DFT results

Within HSE06, vanadium replacing Si adjacent to a Si vacancy in 4H-CSi in P6_3mc, hexagonal (4H polytype, charge -1, spin 1, on the hexagonal site of Si and the quasi-cubic site of Si, about Cs symmetry, nucleus: Si with 4 C at 1.83 to 1.90 Å, 3.7 Å from the atom with the most spin, mean of 2 alike) (remark: the isotropic part lacks core polarization) is found to have a ²⁹Si A-tensor principal component of least magnitude of 11.8 MHz, an intermediate-magnitude principal value of the ²⁹Si hyperfine tensor of 11.9 MHz and a largest-magnitude principal component of A(²⁹Si) of 12.2 MHz.
Within HSE06, Os replacing Si (Os_Si) in beta-N4Si3 in P6_3/m, hexagonal (charge +2, spin 1, about Cs symmetry, nucleus: Si with 4 N at 1.71 to 1.80 Å, 3.26 Å from the atom with the most spin, mean of 2 alike) (remark: the ground state is unsure; the isotropic part lacks core polarization) is found to have a ²⁹Si A-tensor principal component of least magnitude of -3.82 MHz, an intermediate-magnitude principal value of the ²⁹Si hyperfine tensor of -3.98 MHz and a largest-magnitude principal component of A(²⁹Si) of -7.39 MHz.
A substitutional S atom (S_Si) in diamond cubic Si (charge +1, spin 1/2, about Td symmetry, nucleus: Si with 4 Si at 2.35 to 2.36 Å, 3.86 Å from the atom with the most spin, mean of 12 alike) was studied in HSE06 (remark: the isotropic part lacks core polarization), where its ²⁹Si A-tensor principal component of least magnitude equals -3.22 MHz, its intermediate-magnitude principal value of the ²⁹Si hyperfine tensor equals -3.44 MHz and its largest-magnitude principal component of A(²⁹Si) equals -4.62 MHz.